- OH-terminated amorphous TiO₂ (4.1 OH nm⁻²), reaction [C4H9S]* + MoCl5 → Cl* + [C4H9S]MoCl4 at a full inhibitor layer of butanethiol (bound by BuSH + OH* → C4H9S* + H2O; 2.7 per nm²), less one molecule per cell,, 1.46 nm² surface unit cell: r2SCAN+rVV10 (remark: not checked against measurements; from a constrained structure, not a true saddle; one patch of a glass that a learned potential made; the products lie above the transition state) transition-state energy (relative to the separated reactants) -1.46 eV
- amorphous SiO₂ surface with 4.1 OH groups per nm², gain peak (mostly the Si-H stretch of SiH3 bonded to O; the 2nd highest in wavenumber of 3 such) in the infrared difference spectrum (after less before, reacting groups only, field normal to the surface, 20 cm-1 line width) of the step O-H* + SiH3(NiPr2) → O-SiH3* + HNiPr2, 1.5 nm² supercell: r2SCAN+rVV10 (remark: not checked against measurements; one small patch, and a learned potential made the glass; the product may have lower forms) infrared intensity gained (per cell, as that of one line of the same height) 3.9 km/mol
- t-HfO₂:Gd (P42/nmc) with 6.25% Gd on the cation sublattice and 1.56% charge-compensating V_O on the O sublattice, εxx = εyy = 0% referred to the polar phase's (001) plane, this phase's own lowest-energy orientation, one SQS realization, Hf₃₀Gd₂O₆₃: DFT (r2SCAN) (remark: the same calculation in r2SCAN+rVV10 missed its lab check; the tetragonal cell is distorted, and is tetragonal only on average) mean static permittivity (at fixed strain) 28.3, static permittivity normal to the film (at fixed strain, with its fourfold axis in the film's plane) 30.6, lowest principal static permittivity (at fixed strain) 20.0, middle principal static permittivity (at fixed strain) 28.6, highest principal static permittivity (at fixed strain) 36.3
- gas-phase dissociative electron attachment e⁻ + SiH2(NHtBu)2 → SiH(NHtBu)2 + H⁻: B2GP-PLYP-D3(BJ)//ωB97X-D3(BJ) (remark: not checked against measurements) thermochemical threshold energy at 0 K 3.38 eV